DFT results

1. α-CuAlCl4: DFT-PBEsol direction-averaged hole mass mh (harmonic mean) 2.529 m₀
2. alpha-LiSiNO: r2SCAN+D3(BJ)-ATM direction-averaged hole mass mh (harmonic mean) 2.103 m₀
3. In4Ga3BN8 [#6]: DFT-PBEsol direction-averaged hole mass mh (harmonic mean) 0.157 m₀
4. RbLaS2 [#166]: DFT-r2SCAN direction-averaged hole mass mh (harmonic mean) 0.742 m₀